{"compound": "the gas-phase ion-pair formation e⁻ + ScCp2(SiH3) → ScCp2⁺ + SiH3⁻ + e⁻", "method": "ωB97M-V//ωB97X-D3(BJ)", "remark": "not checked against measurements", "thermochemical threshold energy at 0 K [eV]": 6.21}
{"compound": "O vacancy near the amorphous Al2O3/β-Ga2O3(-201) interface", "system": "a-Al2O3 side, 5.0 Å from interface 1, site with 3 Al nearest neighbors", "method": "HSE", "remark": "one site in one model; a lower structure may be missing; this method missed its lab check", "effective correlation energy U (charge +1) [eV]": -0.93}
{"compound": "3C-SiC:Zn (F-43m, [Zn] = 1.5×10²¹ cm⁻³, 3.12% of C sites)", "system": "periodic dopants in charge state q = 0, undoped lattice parameters from r2SCAN, w/o SOC", "method": "TASK on r²SCAN geometries", "remark": "not checked against measurements", "shift of the conduction band edge on doping (aligned at the host's cores) [eV]": 0.091, "spectral weight kept by the conduction band edge [%]": 95, "share of the conduction band edge on Zn [%]": 3.7, "spin splitting of the conduction band edge (minority minus majority) [eV]": 0.048}
{"compound": "cubic In2O3", "system": "molybdenum–oxygen complex (Mo(In)–O(i)), charge 0, spin 1/2, on the In site with 6 O at a mean 2.19 Å, about C1 symmetry, nucleus: In with 6 O at 2.12 to 2.22 Å, 3.32 Å from the atom with the most spin", "method": "r²SCAN on HSE06 geometries", "remark": "the isotropic part lacks core polarization", "isotropic ¹¹⁵In hyperfine coupling a [MHz]": 140, "axial ¹¹⁵In hyperfine coupling b (A∥ = a + 2b) [MHz]": 1.67}